Simulation summary

LDA predicts that CdSe4TeZn4 [R3m] (at 2 GPa) has an atomic volume of 23 Å³ per atom.
LDA predicts that C4GeSn5 [I-4] (remark: doubtful) has a CBM effective mass of 0.27 m_e.
HSE06 predicts that AlCaSiZn2 [I-4m2] has a density of states within about 0.2 eV of the Fermi energy of 0.150 states/eV per atom.
rev-vdW-DF2 gives C4Mo2TaW [Pmm2] an enthalpy of formation of -0.2 eV atom⁻¹.